DFT results

| compound | symmetry | system | method | result |
|---|---|---|---|---|
| NbWSSe3 | P3m1 | under biaxial strain of +0.8% in the (0001) plane | rVV10 | volume 21.7 Å³ per atom |
| Rb2Li2ThO4 | C2/m | +2.25% biaxial strain in the (010) plane | DFT (LDA) | theoretical smallest direct gap 3.249 eV |